Calculated properties

Compound; System; Theory; Remark; Lower limit of log10 of the uptake rate on oxidized Co over that on SiO2 at 550 °C; Upper limit of lg(R_Co,ox/R_SiO2) at T = 550 °C
wurtzite CoO(0001) with 5.7 bridging OH per nm² (a model of cobalt's native oxide) versus amorphous SiO2 with 4.1 OH per nm²; "initial uptake of MoCl5 after the inhibitor butanethiol (100 Pa; a full layer wherever it stays), precursor at 10 Pa"; transition-state theory on rev-vdW-DF2//r2SCAN+rVV10 (no better than guessing on published processes); "this method missed its lab check on sticking probabilities; first steps on ideal surfaces, not a film's selectivity; one patch of a glass that a learned potential made; the limits are for a further step that takes 1 s or no time; the slab has a lower form; this approach missed its lab check on selectivity; this method nearly closes the oxide's gap; uptake on SiO2 may be too low; uptake on oxidised Co is rough"; -12.5; -11.2